Simulation summary

Formula  Symmetry  Theory  Computed band gap [eV]
AgTaPt2  Pmm2  optB88-vdW  0.00